First-principles data

* ordered K0.5Rb0.5HO [Amm2, orthorhombic], pressure: 6 GPa: PET-OMat-S (machine-learned potential) mean atomic volume 13.7 Å³ per atom
* ordered Hf0.5Ti0.5O2 [P-421m, tetragonal], uniaxial strain ε = +0.5% along [100]: r2SCAN calculated minimum direct band gap 2.809 eV
* CoNiO2 [R-3m, rhombohedral], (11-20) plane strained biaxially by +1.2%: PBEsol N(E) within ~0.2 eV of EF 0.663 states/eV per atom, ⟨vF⟩ 1.341 10⁵ m/s, degree of spin polarisation around EF -97.62 %, maximum site-projected spin moment 2.368 μB
* Pb2Zr2P3Cl3 [P-6m2, hexagonal], lattice fixed to that of Pb2Ti2P3Cl3: WC N(E) within ~0.2 eV of EF 0.395 states/eV per atom